First-principles data

Formula, Symmetry, Theory, Formation energy [eV per atom]
lithium uranium oxide Li3UO4, "I4/mmm, #139", r2SCAN+U, -2.8
thorium nickel silicide ThNiSi, "I4_1md, #109", DFT-r2SCAN, -0.8